First-principles data

C on O's site with added H near the interface of amorphous Al2O3 on bixbyite In2O3(001), 2.5 Å into the bixbyite In2O3 from interface 1 | DFT (r2SCAN) (remark: one site in one model; one charge is only metastable; includes a wider rearrangement of the stack; the same calculation in HSE06 missed its lab check) | +1/0 ionization level above the VBM of bixbyite In2O3: 1.87 eV